Calculated properties

PBEsol gives Fe1 La1 N1 Sn1 in P4/nmm (nonmagnetic calculation) a DOS near E_F (about ±0.4 eV) of 1.102 states/eV per atom and a total energy with respect to the ferromagnetically initialised solution of 451.8 meV per Fe atom.
MVS gives HfZr2Pt4Ge4 in Immm (at 8 GPa) (remark: doubtful: the average over energy may be far from the value at the Fermi level itself, and can even change the other way) a DOS near E_F (about ±0.4 eV) of 0.293 states/eV per atom.